Calculated properties

According to PET-MAD-S 1.6 (machine-learned potential), TaNbAsP (space group Imm2) (-2% biaxial strain in the (001) plane) has an energy relative to the unstrained structure of 13.64 meV per atom and a mean in-plane normal stress in the tension-positive convention of -6.666 GPa.
According to PBE, cubic magnesium peroxide ((110) plane strained biaxially by +0.5%) has an energy relative to the unstrained structure of 0.395 meV per atom and a mean in-plane normal stress in the tension-positive convention of 1.276 GPa.
According to PET-OMAD-S (machine-learned potential), paraelectric lithium niobate ((0001) plane strained biaxially by -3%) has an energy relative to the unstrained structure of 16.72 meV per atom and a mean in-plane normal stress in the tension-positive convention of -8.820 GPa.
At the PBE level, C2SiTi (space group P3m1) ((0001) plane strained biaxially by -1.2%) shows an energy relative to the unstrained structure of 3.427 meV per atom and a mean in-plane normal stress in the tension-positive convention of -3.912 GPa.
At the MACE-MPA-0 (machine-learned potential) level, zinc-blende BeS (space group F-43m) (+1.5% uniaxial strain along [001], other dimensions held) shows an energy relative to the unstrained structure of 1.651 meV per atom and a uniaxial stress σ (positive in tension) of 2.415 GPa.
According to PET-OMat-S (machine-learned potential), ordered W0.5Mo0.5O3 (space group Pmm2) ((010) plane strained biaxially by +1.5%) has an energy relative to the unstrained structure of 7.106 meV per atom and a mean in-plane normal stress in the tension-positive convention of 5.084 GPa.
At the PET-MAD-S 1.6 (machine-learned potential) level, SnGeSi6 (space group Pm) (+0.75% uniaxial strain along [010]) shows an energy relative to the unstrained structure of 0.412 meV per atom and a uniaxial stress σ (positive in tension) of 0.827 GPa.
At the SevenNet-l3i5 (machine-learned potential) level, Co5Ge6HfNi (space group Cmm2) (+1.5% strain applied along the [100] axis) shows an energy relative to the unstrained structure of 1.461 meV per atom and a uniaxial stress σ (positive in tension) of 2.338 GPa.
At the PBEsol level, BiLi6P (space group P-6m2) ((0001) plane strained biaxially by +1.5%, remaining dimensions unchanged) shows an energy relative to the unstrained structure of 2.334 meV per atom and a mean in-plane normal stress in the tension-positive convention of 1.363 GPa.
According to PET-OMAD-S (machine-learned potential), Ta3AlC2 (space group P63/mmc) (+2% biaxial strain in the (0001) plane) has an energy relative to the unstrained structure of 9.600 meV per atom and a mean in-plane normal stress in the tension-positive convention of 5.584 GPa.
According to PBEsol, cubic perovskite CsCaF3 (space group Pm-3m) (-1% biaxial strain in the (001) plane) has an energy relative to the unstrained structure of 1.546 meV per atom and a mean in-plane normal stress in the tension-positive convention of -1.295 GPa.
According to optB88-vdW, GaInN3Sc (space group Imm2) ((001) plane strained biaxially by +1.2%) has an energy relative to the unstrained structure of 1.788 meV per atom and a mean in-plane normal stress in the tension-positive convention of 1.666 GPa.
According to GFN1-xTB (tight binding), gallium arsenide ((001) plane strained biaxially by -1.5%) has an energy relative to the unstrained structure of 2.902 meV per atom and a mean in-plane normal stress in the tension-positive convention of -1.324 GPa.
At the PBE level, TiSi2O6 (space group C2) (-1.5% biaxial strain in the (001) plane) shows an energy relative to the unstrained structure of 1.400 meV per atom and a mean in-plane normal stress in the tension-positive convention of -0.975 GPa.
At the PBE+D3(BJ) level, MoS4Zr (space group P-6m2) (+0.8% strain applied along the [0001] axis) shows an energy relative to the unstrained structure of 0.125 meV per atom and a uniaxial stress σ (positive in tension) of 0.424 GPa.
At the EAM (force field) level, FeCo6Pt (space group P4/mmm) (+1.5% biaxial strain in the (110) plane) shows an energy relative to the unstrained structure of 4.095 meV per atom and a mean in-plane normal stress in the tension-positive convention of 3.806 GPa.
At the CHGNet 0.3.0+D3(BJ) (machine-learned potential) level, BiSb3Te6 (space group R3m) ((0001) plane strained biaxially by -3%) shows an energy relative to the unstrained structure of 2.895 meV per atom and a mean in-plane normal stress in the tension-positive convention of -0.504 GPa.
At the EAM (force field) level, β-tantalum (space group P42/mnm) ((001) plane strained biaxially by +0.5%) shows an energy relative to the unstrained structure of 0.958 meV per atom and a mean in-plane normal stress in the tension-positive convention of 1.660 GPa.
At the PET-MAD-S 1.6 (machine-learned potential) level, GeN2OSi (space group Cm) (-1.5% [100] uniaxial strain, lateral dimensions fixed) shows an energy relative to the unstrained structure of 1.771 meV per atom and a uniaxial stress σ (positive in tension) of -2.889 GPa.
According to PBE, W2MoO9 (space group P-3m1) (+2.4% biaxial strain in the (0001) plane) has an energy relative to the unstrained structure of 13.50 meV per atom and a mean in-plane normal stress in the tension-positive convention of 6.692 GPa.
According to PET-OMAD-S (machine-learned potential), zinc-blende Sn0.5Ge0.5 ((001) plane strained biaxially by +3%) has an energy relative to the unstrained structure of 10.36 meV per atom and a mean in-plane normal stress in the tension-positive convention of 1.917 GPa.
According to CHGNet 0.3.0 (machine-learned potential), N6NbTi5 (space group C2/m) ((001) plane strained biaxially by +3%) has an energy relative to the unstrained structure of 15.96 meV per atom and a mean in-plane normal stress in the tension-positive convention of 8.420 GPa.
At the PET-MAD-S 1.6 (machine-learned potential) level, N4Nb2TaTi (space group P3m1) ((0001) plane strained biaxially by -1.5%) shows an energy relative to the unstrained structure of 10.10 meV per atom and a mean in-plane normal stress in the tension-positive convention of -10.78 GPa.
According to PBEsol+D3(BJ), ordered In0.5Ga0.5P (space group P3m1) (+2% strain applied along the [0001] axis) has an energy relative to the unstrained structure of 4.001 meV per atom and a uniaxial stress σ (positive in tension) of 2.892 GPa.
At the EAM (force field) level, AlAu2Mg (space group P63/mmc) (-3% [0001] uniaxial strain, lateral dimensions fixed) shows an energy relative to the unstrained structure of 9.265 meV per atom and a uniaxial stress σ (positive in tension) of -5.475 GPa.
At the PET-OMat-S (machine-learned potential) level, As3Ga5N2 (space group C2) ((100) plane strained biaxially by -3%, remaining dimensions unchanged) shows an energy relative to the unstrained structure of 22.75 meV per atom and a mean in-plane normal stress in the tension-positive convention of -7.205 GPa.
At the PBEsol level, HfTi3O8 (space group C222) (-3% biaxial strain in the (001) plane) shows an energy relative to the unstrained structure of 14.63 meV per atom and a mean in-plane normal stress in the tension-positive convention of -6.401 GPa.
At the PBE level, La2ScAlO6 (space group R-3) (+0.5% uniaxial strain along [1-100]) shows an energy relative to the unstrained structure of 0.249 meV per atom and a uniaxial stress σ (positive in tension) of 1.242 GPa.
According to PBE, InMg2O6V (space group Cc) ((001) plane strained biaxially by +3%) has an energy relative to the unstrained structure of 8.426 meV per atom and a mean in-plane normal stress in the tension-positive convention of 3.118 GPa.
According to PBEsol, rock-salt SrO (space group Fm-3m) (+1% uniaxial strain along [001]) has an energy relative to the unstrained structure of 0.763 meV per atom and a uniaxial stress σ (positive in tension) of 1.556 GPa.
According to MACE-MPA-0 (machine-learned potential), ordered Zr0.125Ti0.875N (space group P2/m) (+3.6% [001] uniaxial strain, lateral dimensions fixed) has an energy relative to the unstrained structure of 15.75 meV per atom and a uniaxial stress σ (positive in tension) of 13.84 GPa.
According to PBE, GaSeTeTl (space group C2) (+2.25% shear, axes [100] and [010]) has an energy relative to the unstrained structure of 0.342 meV per atom and a τ of 0.170 GPa.